Computed values

crystal & case & functional & remark & result \\
\hline
amorphous HfO2 with 6.7 OH per nm² & tetraisopropoxohafnium adsorbed on a full inhibitor layer of bis(dimethylamino)dimethylsilane (bound by SiMe2(NMe2)2 + H* → SiC4H12N* + C2H7N; 1.7 per nm²), 1.19 nm² cell & transition-state theory on ωB97M-V//r2SCAN+rVV10 & not checked against measurements; crowded by its periodic images; one patch of a glass that a learned potential made; with estimated vibrations & Arrhenius activation energy of molecular desorption (250 °C) 1.03 eV; log10 of the rate constant of molecular desorption in s⁻¹ (150 °C) 7.6; log10 of the rate constant of molecular desorption in s⁻¹ (250 °C) 10.0; log10 of the rate constant of molecular desorption in s⁻¹ (350 °C) 11.5 \\
clean W(110) & MoF6 adsorbed on a full inhibitor layer of aniline (bound by aniline → C6H6N* + ½ H2; 2.7 per nm²), less one molecule per cell,, slab cell with a surface area of 1.48 nm² & transition-state theory on rev-vdW-DF2//r2SCAN+rVV10 & not checked against measurements; with estimated vibrations & Arrhenius activation energy of molecular desorption (400 °C) 3.91 eV; log10 of the rate constant of molecular desorption in s⁻¹ (250 °C) -21.1; log10 of the rate constant of molecular desorption in s⁻¹ (400 °C) -12.7; log10 of the rate constant of molecular desorption in s⁻¹ (550 °C) -7.4 \\
dried a-SiO2 with strained, exposed Si sites and 1.4 free OH/nm² & bis(ethylcyclopentadienyl)ruthenium adsorbed on a full inhibitor layer of butanethiol (bound by BuSH → C4H9S* + H*; 0.7 per nm²), slab cell with a surface area of 1.45 nm² & transition-state theory on rev-vdW-DF2//r2SCAN+rVV10 & not checked against measurements; one patch of a glass that a learned potential made; the slab has a lower form; with estimated vibrations & Arrhenius activation energy of molecular desorption (250 °C) 0.71 eV; log10 of the rate constant of molecular desorption in s⁻¹ (150 °C) 9.8; log10 of the rate constant of molecular desorption in s⁻¹ (250 °C) 11.4; log10 of the rate constant of molecular desorption in s⁻¹ (350 °C) 12.5 \\
bare TiN(100) & bis(ethylcyclopentadienyl)ruthenium adsorbed on a full inhibitor layer of 1,3-diisopropylimidazol-2-ylidene (bound by IiPr → C9H15N2* + ½ H2; 1.7 per nm²), 1.78 nm² cell & transition-state theory on r2SCAN+rVV10 & not checked against measurements; with estimated vibrations & Arrhenius activation energy of molecular desorption (250 °C) 0.82 eV; log10 of the prefactor of molecular desorption in s⁻¹ (250 °C) 18.2; log10 of the rate constant of molecular desorption in s⁻¹ (150 °C) 8.4; log10 of the rate constant of molecular desorption in s⁻¹ (250 °C) 10.3; log10 of the rate constant of molecular desorption in s⁻¹ (350 °C) 11.6 \\